HSE06 on r2SCAN geometries run on a-InGaZnO₄, O atom (bonded to 1 In, 1 Ga and 2 Zn; 3.07 Å from the defect) at an O vacancy (charge +2; the missing O was bonded to 3 In; nearest metals In at 2.1 Å, In at 2.2 Å, In at 2.2 Å, Zn at 3.0 Å and In at 3.2 Å) (remark: such values missed their lab check; a learned potential made the glass) finished: ¹⁷O QCC (C_Q) = -1.50 MHz